Computed values

Within r2SCAN with spin–orbit coupling + Boltzmann transport with a constant relaxation time, B2NbNi (space group Pnma) (r2SCAN structure, axes b < a < c) (remark: the same calculation in r2SCAN missed its lab check on Hall coefficients for a constant mean free path; so anisotropic that a polycrystal's value can lie far from the mean) is found to have an initial slope dρ_H/dB of the ordinary Hall resistivity for B ∥ a at 295 K (negative if electron-like) of -10.9 ×10⁻¹⁰ m³/C, an ordinary Hall coefficient for B ∥ b and ωcτ ≪ 1 at 295 K (RH < 0 for electrons) of 4.11 ×10⁻¹⁰ m³/C, an ordinary Hall coefficient R0 in the low-field limit (T = 295 K, H ∥ c, negative for electrons) of 0.439 ×10⁻¹⁰ m³/C and a 295 K ordinary Hall coeff. (low field, avg. over directions, − for electrons, + for holes) of -2.12 ×10⁻¹⁰ m³/C.